ωB97M-V//ωB97X-D3(BJ) gives gaseous W(tBu)F4 (name: (tert-butyl)tetrafluorotungsten) (remark: not checked against measurements) an adiabatic electron affinity of 1.99 eV.